Computed values

[rev-vdW-DF2] outward diffusion of H at the Ni-terminated δ-Ni2Si(100) surface, axes b < a < c, 1.9 H atoms/nm², from its most stable site 2.15 to 4.3 Å deep to that up to 2.15 Å deep (remark: not checked against measurements): overall barrier (without zero-point energy) = 0.27 eV, zero-point correction to the barrier = 0.03 eV, rate prefactor (300 °C) = 6.3e+12 s⁻¹
[r2SCAN+rVV10] polar orthorhombic (Pca21) ZrO2 with Zn on 6.25% of the cation sites and compensating vacancies on 3.12% of the O sites, stress-free, one quasi-random Zr30Zn2O62 cell, uniform polarization reversal with the polar and spacer layers swapping roles (remark: not checked against measurements): switching barrier = 27.7 meV per formula unit, energy of the reversed state relative to the start, with the dopants left in place = 24.1 meV per formula unit, spontaneous polarization (half the charge switched along c) = 43.2 μC/cm²